| compound | symmetry | theory | enthalpy of formation [eV/atom] |
|---|---|---|---|
| LuMg2La | Fm-3m, no. 225 | DFT-r2SCAN | -0.1 |